compound & functional & result \\
\hline
monolayer BiOCl stacked on monolayer PtTeSe & HSE06 with r2SCAN's spin-orbit shift & calculated E$_g$(PtTeSe) 1.13 eV; calculated E$_g$(BiOCl) 3.51 eV \\
monolayer SnS$_2$ stacked on monolayer ZrNBr & HSE06 with r2SCAN's spin-orbit shift & calculated E$_g$(ZrNBr) 2.58 eV; calculated E$_g$(SnS$_2$) 2.46 eV \\
monolayer WSi$_2$N$_4$ stacked on monolayer MgPSe$_3$ & HSE06 with r2SCAN's spin-orbit shift & calculated E$_g$(MgPSe$_3$) 3.04 eV; calculated E$_g$(WSi$_2$N$_4$) 2.73 eV \\
monolayer PtSSe stacked on monolayer WSTe & HSE06 with r2SCAN's spin-orbit shift & calculated E$_g$(WSTe) 1.65 eV; calculated E$_g$(PtSSe) 2.11 eV \\
monolayer Mo$_{0.75}$W$_{0.25}$Te$_2$ stacked on monolayer PtS$_2$ & HSE06 with r2SCAN's spin-orbit shift & calculated E$_g$(PtS$_2$) 2.62 eV; calculated E$_g$(Mo$_{0.75}$W$_{0.25}$Te$_2$) 1.33 eV \\
monolayer WSe$_2$ stacked on monolayer ZrSe$_2$ & HSE06 with r2SCAN's spin-orbit shift & calculated E$_g$(ZrSe$_2$) 1.08 eV; calculated E$_g$(WSe$_2$) 1.72 eV \\
monolayer MoSe$_2$ stacked on monolayer WSeTe & HSE06 with r2SCAN's spin-orbit shift & calculated E$_g$(WSeTe) 1.49 eV; calculated E$_g$(MoSe$_2$) 1.79 eV \\
monolayer CaI$_2$ stacked on monolayer SnSe$_2$ & HSE06 with r2SCAN's spin-orbit shift & calculated E$_g$(SnSe$_2$) 1.45 eV; calculated E$_g$(CaI$_2$) 4.65 eV \\